Calculated properties

Formula	Space group	Case	Theory	Bader charge on S for defect charge state q = 0 [e]
BiSbTe3	P2/m, monoclinic	sulfur at the tellurium position, ordered alloy, 2n site with mixed 1 Sb / 2 Bi coordination, mean neighbour distance 3.04 Å	r²SCAN+rVV10	-0.83